Relaxed structures from a DFT study of a free-standing (111) film of 5 cation layers cut from polar orthorhombic (Pca21) ZrO2; polar axis c, with 1 H2O taken up on each face per 46 Å² cell

They can include metastable forms, forms that only their symmetry keeps from distorting, and reference structures, such as a clean host or a free molecule. Many lattices were held, and may come from another functional. Learned potentials proposed many of the starting structures, and made any amorphous part.

A film (4 H, 42 O and 20 Zr atoms), relaxed in r2SCAN+rVV10:
66
Lattice="7.1749 0 0 3.5716 6.3778 0 0 0 31.4" pbc="T T F"
H 7.06 5.203 6.988
O 6.466 4.863 7.662
H 5.218 5.802 8.003
O 4.529 6.308 8.529
O 3.471 2.349 8.816
O 8.842 5.82 8.785
O 6.944 2.412 9.206
Zr 5.147 1.375 9.567
Zr 1.741 1.588 9.59
Zr 7.166 4.564 9.556
Zr 3.347 4.897 9.805
O 3.299 0.188 10.294
O 8.933 3.664 10.278
O 5.218 4.275 10.275
O 6.642 0.236 10.759
O 4.721 1.959 11.512
O 1.592 1.5 11.636
O 7.192 4.547 11.908
O 3.387 4.481 12.183
Zr 3.466 0.413 12.412
Zr 5.378 3.679 12.468
Zr 8.832 3.391 12.598
Zr 7.175 0.294 12.746
O 5.385 5.778 13.241
O 6.953 2.29 13.262
O 8.775 6.349 13.341
O 2.981 2.079 13.644
O 5.127 3.543 14.545
O 8.35 4.003 14.511
O 7.197 0.195 14.906
O 3.381 0.098 15.439
Zr 7.034 2.488 15.439
Zr 8.926 5.714 15.515
Zr 3.554 2.275 15.637
Zr 5.236 5.407 15.606
O 5.393 1.447 16.192
O 3.34 4.282 16.23
O 1.584 2.009 16.32
O 6.527 4.077 16.661
O 4.688 6.011 17.504
O 8.728 5.558 17.567
O 3.611 2.222 17.851
O 6.933 2.102 18.437
Zr 3.425 4.45 18.372
Zr 1.754 1.358 18.496
Zr 5.209 1.058 18.585
Zr 7.16 4.295 18.69
O 8.971 3.442 19.103
O 6.872 6.31 19.181
O 5.156 3.987 19.354
O 10.089 6.055 19.65
O 1.502 1.173 20.543
O 4.674 1.616 20.482
O 7.208 4.276 20.869
Zr 3.332 0.155 21.402
Zr 5.342 3.401 21.381
O 3.295 4.083 21.471
Zr 10.644 6.325 21.555
Zr 8.791 2.933 21.866
O 6.773 1.991 22.138
O 5.253 5.449 22.144
O 8.738 6.101 22.45
O 2.877 1.607 22.657
H 8.599 5.348 23.1
O 8.371 3.872 23.613
H 7.946 3.558 24.412
